First-principles data

| formula | method | remark | result |
|---|---|---|---|
| Ru diffusion along the Σ3 (111)[1-10] symmetric tilt grain boundary in fcc Ir | DFT (PBEsol) | the same calculation in r2SCAN missed its lab check | ΔE_sub of Ru relative to the most stable Ru state there 0.00 eV; relative energy of the substitutional Ru–vacancy pair on Ir sites, referenced to the most stable Ru state there 1.58 eV |
| Ru solute diffusion in the bcc Mo lattice | RPBE | the same calculation in r2SCAN missed its lab check | ΔE_sub of Ru relative to the most stable Ru state there 0.00 eV; relative energy of the substitutional Ru–vacancy pair on Mo sites, referenced to the most stable Ru state there 2.41 eV |